First-principles data

ZnW<sub>2</sub>Ti<sub>3</sub>, (110)-oriented film, about 9 Å thick
functional: HSEsol
D(E) averaged from about 0.2 eV below to about 0.2 eV above E<sub>F</sub>: 0.852 states/eV per atom

Ga<sub>3</sub>Ba<sub>2</sub>Si (P-6m2), (11-20) facet, 6.5 Å film
functional: GAM
D(E) averaged from about 0.2 eV below to about 0.2 eV above E<sub>F</sub>: 0.753 states/eV per atom

ZrMoGe (Pnma), (100) surface, 7.0 Å film
functional: PBEsol
D(E) averaged from about 0.2 eV below to about 0.2 eV above E<sub>F</sub>: 0.765 states/eV per atom

NiCo<sub>3</sub> (Pm-3m), (111) facet, 10.0 Å film
functional: PBEsol
D(E) averaged from about 0.2 eV below to about 0.2 eV above E<sub>F</sub>: 1.132 states/eV per atom
largest on-site spin moment: 1.773 μB

MgIr2In (Fm-3m), (110) surface, 8.9 Å film
functional: HISS
remark: doubtful
D(E) averaged from about 0.2 eV below to about 0.2 eV above E<sub>F</sub>: 0.347 states/eV per atom

AlIn<sub>2</sub>NiIr<sub>2</sub>Ti<sub>3</sub> (Amm2), (010) facet, 12.6 Å film
functional: r²SCAN+rVV10
D(E) averaged from about 0.2 eV below to about 0.2 eV above E<sub>F</sub>: 0.678 states/eV per atom

Al<sub>4</sub>FeSc<sub>2</sub>Ge<sub>2</sub> (I4/mmm), (100) facet, 6.0 Å film
functional: EV93
D(E) averaged from about 0.2 eV below to about 0.2 eV above E<sub>F</sub>: 0.628 states/eV per atom

Co<sub>3</sub>TaTi<sub>2</sub> (P4/mmm), (101) facet, 8.2 Å film
functional: PBEsol
D(E) averaged from about 0.2 eV below to about 0.2 eV above E<sub>F</sub>: 0.858 states/eV per atom

LaRhPdSbAs, (100) film, about 9 Å thick (on the ordered crystal's own axes), with Ni for the outermost Rh
functional: HSE03
D(E) averaged from about 0.2 eV below to about 0.2 eV above E<sub>F</sub>: 0.436 states/eV per atom

AlZn (P4/mmm), (110) facet, 9.9 Å film
functional: PBEsol
D(E) averaged from about 0.2 eV below to about 0.2 eV above E<sub>F</sub>: 0.378 states/eV per atom

CoSe (R-3m), 2D sheet, 2 layers
functional: rMS-RPBEl
D(E) averaged from about 0.2 eV below to about 0.2 eV above E<sub>F</sub>: 0.861 states/eV per atom

Mg2PtSn (P4/mmm), (110) surface, 8.9 Å film
functional: WC
remark: doubtful
D(E) averaged from about 0.2 eV below to about 0.2 eV above E<sub>F</sub>: 0.426 states/eV per atom

Sn<sub>2</sub>In, (001)-oriented film, about 7 Å thick, with Pb for the outermost Sn
functional: PBEsol
remark: doubtful
D(E) averaged from about 0.2 eV below to about 0.2 eV above E<sub>F</sub>: 0.576 states/eV per atom

BaRhPdSb2, (100) film, about 9 Å thick (on the ordered crystal's own axes)
functional: r2SCAN
D(E) averaged from about 0.2 eV below to about 0.2 eV above E<sub>F</sub>: 0.646 states/eV per atom

HfZrTa2Si2, (100) film, about 8 Å thick, with Ti for the outermost Ta
functional: PBEsol
D(E) averaged from about 0.2 eV below to about 0.2 eV above E<sub>F</sub>: 1.042 states/eV per atom

Cu<sub>2</sub>Ti, (10-10)-oriented film, about 7 Å thick, with Ir for the outermost Cu
functional: LDA
D(E) averaged from about 0.2 eV below to about 0.2 eV above E<sub>F</sub>: 0.913 states/eV per atom

IrRuBaGe<sub>2</sub> (I-4m2), (100) facet, 4.3 Å film
functional: PBEsol
remark: doubtful
D(E) averaged from about 0.2 eV below to about 0.2 eV above E<sub>F</sub>: 1.062 states/eV per atom

Ti3Mo2, (0001) film, about 9 Å thick ({111} on the underlying cubic axes), with V for the outermost Ti
functional: PBEsol+SOC
D(E) averaged from about 0.2 eV below to about 0.2 eV above E<sub>F</sub>: 1.166 states/eV per atom
largest on-site spin moment: 0.961 μB
largest orbital moment magnitude on any atom: 0.025 μB

Ag<sub>3</sub>Au<sub>2</sub>, (0001)-oriented film, about 12 Å thick ({111} on the underlying cubic axes)
functional: r2SCAN
D(E) averaged from about 0.2 eV below to about 0.2 eV above E<sub>F</sub>: 0.285 states/eV per atom

InPt<sub>2</sub>Sc<sub>2</sub> (P4/mbm), (100) facet, 11.3 Å film
functional: BEEF-vdW
remark: doubtful
D(E) averaged from about 0.2 eV below to about 0.2 eV above E<sub>F</sub>: 0.559 states/eV per atom

Pt<sub>2</sub>GeSi<sub>2</sub> (P2<sub>1</sub>/m), (100) facet, 11.9 Å film
functional: HSE06
D(E) averaged from about 0.2 eV below to about 0.2 eV above E<sub>F</sub>: 0.339 states/eV per atom

LaIrGeN (P4/nmm), (100) surface, 10.1 Å film
functional: PBEsol
D(E) averaged from about 0.2 eV below to about 0.2 eV above E<sub>F</sub>: 0.370 states/eV per atom

Pd<sub>3</sub>Pt (P-6m2)
functional: HSE06
D(E) averaged from about 0.2 eV below to about 0.2 eV above E<sub>F</sub>: 1.358 states/eV per atom
⟨v<sub>F</sub>⟩: 3.549 10⁵ m/s

NiZrHf<sub>2</sub> (Pnma), (100) facet, 8.8 Å film
functional: WC
D(E) averaged from about 0.2 eV below to about 0.2 eV above E<sub>F</sub>: 1.083 states/eV per atom